Calculations on SSnTe (space group P3m1, #156) with r2SCAN+rVV10 (remark: doubtful: it includes the strain energy of another functional's geometry) yield a formation energy of -0.26 eV per atom.
Calculations on AsSb3Se2Te4 (space group R3m) with PBE+D3(BJ) yield a formation energy of -0.13 eV per atom.